Simulation summary

Ru(CO)$_5$(ads) → Ru(CO)$_4$(ads) + CO(ads) on RuAl(100) (Al termination, H precoverage 16.1 nm⁻²), cell cross-section 1.61 nm^2 / harmonic transition-state theory on RPBE//rev-vdW-DF2 (remark: may be too fast, as any rise to the separated fragments isn't counted) / log10 k$_{fwd}$ (s⁻¹) at 200 °C 11.8 / log10 k$_{fwd}$ (s⁻¹) at 300 °C 12.4 / log10 k$_{fwd}$ (s⁻¹) at 400 °C 12.7
amorphous ternary oxide containing indium and zinc in a mole ratio of 1 to 5, O atom (bonded to 1 In and 3 Zn; 3.26 Å from the defect) at interstitial H (charge +1; as a hydroxyl; nearest metals Zn at 2.4 Å, Zn at 2.5 Å, Zn at 2.5 Å, Zn at 2.6 Å and Zn at 2.6 Å) / HSE06 on r2SCAN geometries (remark: such values missed their lab check; a learned potential made the glass; includes a lasting rearrangement of the glass) / NQCC C_Q for ¹⁷O -3.11 MHz
wurtzite GaN (P63mc), Ca on Ga's site next to Mg on Ga's site, charge 0, spin 1, about C1 symmetry, nucleus: N with 2 Ga at 1.93 Å, 1 Mg at 2.09 Å and 1 Ca at 2.23 Å, with the most spin / HSE06 / nitrogen-14 hyperfine interaction tensor eigenvalue closest to zero -6.15 MHz / ¹⁴N A-tensor eigenvalue of intermediate magnitude -6.25 MHz / largest-magnitude principal component of the nitrogen-14 hyperfine interaction 49.0 MHz / core spin-polarisation contribution to the ¹⁴N Fermi contact term -18.6 MHz
ZnO, pair made of lithium replacing zinc and an oxygen vacancy ($\mathrm{Li_{Zn}}$–$\mathrm{V_{O}}$), charge 0, spin 1/2, about Cs symmetry, nucleus: O with 4 Zn at 1.94 to 1.99 Å, 1.94 Å from the atom with the most spin, mean of 2 alike, the higher in isotropic coupling's size of 2 such / r2SCAN on HSE06 geometries (remark: this charge is never the stable one; in a test radical the isotropic part was over 25% off the all-electron value) / ¹⁷O Fermi contact term -24.2 MHz / anisotropic ¹⁷O hyperfine coupling constant b (A∥ = a + 2b) -5.44 MHz
monoclinic HfO$_2$, pair made of indium replacing hafnium and the lithium interstitial ($\mathrm{In_{Hf}}$–$\mathrm{Li_{i}}$), charge -1, spin 1/2, about C1 symmetry, nucleus: Li with 4 O at 1.88 to 1.96 Å, 1 In at 2.42 Å and 1 Hf at 2.53 Å, part of the defect, 2.53 Å from the atom with the most spin / r2SCAN on HSE06 geometries (remark: this charge is never the stable one) / contact hyperfine coupling to the lithium-7 nucleus -1.56 MHz / ⁷Li dipolar hyperfine coupling T (A∥ = a$_{iso}$ + 2T) 0.70 MHz / ⁷Li quadrupolar coupling constant C$_Q$ -0.50 MHz / integrated spin magnetization in the atom's Voronoi volume 0.011 electrons
amorphous Ga-Zn oxide (Ga:Zn = 5:1), Ga atom (bonded to 4 O; 3.01 Å from the defect) at an O vacancy (charge 0; the missing O was bonded to 2 Ga and 1 Zn; nearest metals Ga at 1.6 Å, Ga at 1.7 Å, Zn at 2.6 Å, Ga at 3.0 Å and Ga at 3.3 Å) / r2SCAN (remark: such values missed their lab check; a learned potential made the glass) / C_Q (e²qQ/h) of ⁷¹Ga 13.1 MHz / quadrupolar asymmetry parameter η$_Q$ 0.43
otherwise H-covered Ge(110), reaction GeCl2(g) → GeCl2* (addition to dangling bonds; the Ge atom bridges the two sites) at two bonded surface atoms (bare Ge and bare Ge), 1.36 nm² cell / RPBE//r2SCAN+rVV10 (remark: not checked against measurements; one of the step's bonds has already formed) / energy of adsorption before reaction, with negative values for bound states -0.19 eV
IrSi (Pnma), $\mathrm{Mo_{i}}$ migration, c > a > b / r2SCAN (remark: not checked against measurements) / E$_m$ along [010] 1.50 eV / migration energy for three-dimensional diffusion 1.68 eV / solution energy at the highest saddle point, relative to bulk Mo 4.68 eV
wurtzite-structure Al$_{0.75}$Sc$_{0.25}$N with 6.25% anion-site occupancy by oxygen and 2.08% charge-compensating metal-site vacancies, (0001) film, +1% biaxial strain, Al$_{35}$Sc$_{12}$N$_{45}$O$_3$ SQS cell, homogeneous polarization switching via the h-BN-like structure / HSE06 on r2SCAN+rVV10 geometries / calculated bandgap (at the transition state) 3.10 eV
the aqueous cleavage of the Si-Si bond of Si(NH2)3-SiH3 (a cluster model of silicon-rich nitride) by OH⁻, 3 further explicit waters, etchant at 1 mol/L, associative path / B3LYP-D4/C-PCM (remark: this method missed its lab check) / ΔG(lower → upper point) at T = 25 °C using the barrier-determining pair from ωB97M-V 67.5 kJ/mol
monoclinic ZrO$_2$ (P2$_1$/c), lead replacing zirconium ($\mathrm{Pb_{Zr}}$), net spin moment: 0 μB for charge 0, 1 μB for charge -1 / HSE06 (remark: one charge is never the lowest (negative U); the host also self-traps holes; such energies were too low in their lab check) / vertical PL energy, valence band hole captured by the defect at q = -1 2.10 eV / vertical photoionization energy for hole emission from charge state 0 4.37 eV
N migration (inward) at NiAl(100) (Al termination), N coverage 10.6 nm⁻² (7 per cell), least strongly bound atom, lowest-energy adsorption site → lowest-energy subsurface site (depth ≤ 2.15 Å), others stay on the surface / rev-vdW-DF2 (remark: not checked against measurements) / overall ΔE‡ (no ZPE correction) 5.61 eV / zero-point energy correction to the barrier -0.03 eV / attempt frequency at 300 °C 7.5e+12 s⁻¹
gaseous PbMe4, name: tetramethyllead / binary-encounter-Bethe (BEB) theory on G0W0 levels//ωB97X-D3(BJ) (remark: not checked against measurements; too low, as an outer core shell is left out) / electron energy at the ionization cross section maximum 66 eV
α-cristobalite SiO$_2$(101) bearing 4.9 Si–H bonds per nm², one impact of a neutral 25 eV Ar atom, θ$_i$ = 0°, b = 0.66 Å from H at +0.8 Å and 1.16 Å from Si at −0.5 Å relative to the top, T$_{slab}$ = 0 K, at max force on the projectile / r2SCAN molecular dynamics (remark: the total energy wasn't well conserved; one trajectory, not a mean) / projectile kinetic energy 6.27 eV
protonolysis reaction Mo(CH$_3$O)$_2$Cl$_3$(g) + CH$_3$OH(g) → Mo(CH$_3$O)$_3$Cl$_2$(g) + HCl(g) / r2SCAN-D4//ωB97X-D3(BJ) (remark: the same calculation in ωB97M-V missed its lab check on transition metals' reaction enthalpies) / Δ$_r$H(298 K) 4.6 kJ/mol
a free-standing (11-20) film of 6 cation layers cut from α (corundum, R-3c) Al2O3, indexed on a 4.8 × 4.8 × 13.0 Å cell, with 1 × (3 O replaced by 2 N) on each face per 36 Å² cell / r2SCAN+rVV10 (remark: not checked against measurements) / effective CN in cation plane 1, numbered from the surface inward and averaged over both faces 4.4 / effective CN in cation plane 2, numbered from the surface inward and averaged over both faces 5.5 / effective CN in cation plane 3, numbered from the surface inward and averaged over both faces 5.8
Si$_{0.5}$Ge$_{0.5}$(100) 2×1 with a single Cl bonded to each dimer atom, etch step (*GeCl)(*Si)2SiCl + H(g) → (*Si)2SiHCl + *GeCl• (H• breaking the Si-Ge dimer bond, from the Si side), before the step the site Si has bonds of 2.05 (to Cl), 2.35 and 2.36 (to Si) and 2.47 Å (to Ge), 1.22 nm² slab cell / HSE06-D3(BJ)//r2SCAN+rVV10 with a ωB97M-V cluster correction (remark: not checked against measurements; one random arrangement of the alloy) / ΔE$_{rxn}$ (separated reactants → product) -1.57 eV
glassy InGaZnO$_4$, In atom (with a share of the trapped electrons; neighbours O at 2.13, 2.26, 2.32, 2.33 and 2.60 Å; nearest metal In at 2.93 Å; 2.01 Å from the defect) at an O vacancy with one H 4.2 Å away (charge -1; as H on metal; the missing O was bonded to 2 In, 1 Ga and 1 Zn; the metals nearest to the vacant site are In at 1.6 Å, In at 2.0 Å, Zn at 2.2 Å, Ga at 3.3 Å and Ga at 3.4 Å) / HSE06 ΔSCF on r2SCAN geometries (remark: not checked against measurements; a learned potential made the glass; metals trap two of the electrons, and in HSE06 such forms are almost never as stable as charge +1; without the cell's charged background, about 0.2 eV higher per unit of positive charge) / indium 3d core-level binding energy minus its mean value in the film without defects -0.65 eV
gaseous C2F3, name: trifluorovinyl radical / binary-encounter-Bethe (BEB) theory on G0W0 levels//ωB97X-D3(BJ) (remark: not checked against measurements) / electron energy at the ionization cross section maximum 108 eV
a single Re adatom on bare β-Mo2N(001), unreacted with the surface / PBEsol (remark: the same calculation in r2SCAN+rVV10 missed its lab check; rests on an intact structure that is metastable against reacting with the surface) / −E$_{ads}$, relative to the free atom (positive for stable adsorption) 6.03 eV
dissociation of adsorbed Si$_3$H$_8$ into SiH$_3$SiH$_2$SiH$_2$* and H* on Si-terminated WSi$_2$(112) (tetragonal phase) bearing 4.8 CH$_3$ per nm², cell cross-section 1.24 nm^2 / harmonic transition-state theory on rev-vdW-DF2 (remark: this method missed its lab check on clean surfaces' barriers) / log10 k$_{fwd}$ (s⁻¹) at 200 °C 3.1 / log10 k$_{fwd}$ (s⁻¹) at 300 °C 4.6 / log10 k$_{fwd}$ (s⁻¹) at 400 °C 5.6 / log10 of the backward rate constant in site⁻¹ s⁻¹ at 300 °C and unit coverages 5.8 / log10(s$_r$) at 300 °C, with s$_r$ the reactive sticking coefficient without blocking by the layer -9.5
second intermediate in the aqueous cleavage of the Ti-O bond of Ti(OH)3-OSi(OH)3 (a cluster model of a silicate of Ti) by HF with H3O⁺, 3 further explicit waters, etchant at 1 mol/L, its parts already together, a path on which the metal first binds the new group; at this point: with the bond whole and a new group other than water on the metal / B3LYP-D4/C-PCM / r(Ti–O_leaving) 2.459 Å / angle θ between the newly formed bond and the bond to the leaving group (LG) 82 degrees
clean InAs(001) β2(2×4), reaction Ga(CH3)3(g) → Ga(CH3)2* + CH3* (dissociative adsorption) at the two atoms of one dimer (bare As and bare As), top-layer dimer, 2.96 nm² cell / HSE06-D3(BJ)//r2SCAN+rVV10 (remark: not checked against measurements) / energy of adsorption before reaction, with negative values for bound states -0.84 eV / reaction energy ΔE, separated reactants → product -1.52 eV
monoclinic Ga$_2$O$_3$, pair made of carbon replacing oxygen and an oxygen vacancy ($\mathrm{C_{O}}$–$\mathrm{V_{O}}$), first O site 3-coordinate by Ga, mean 1.91 Å, second O site 4-coordinate by Ga, mean 2.01 Å, spin-only moments 0 μB (charge +2) and 1 μB (charge +1), charge +2 in a higher-lying local minimum / r2SCAN (remark: one charge is never the lowest (negative U); the host also self-traps holes; such energies were too low in their lab check) / vertical PL energy, valence band hole captured by the defect at q = +1 0.08 eV / vertical photoionization energy for hole emission from charge state +2 1.76 eV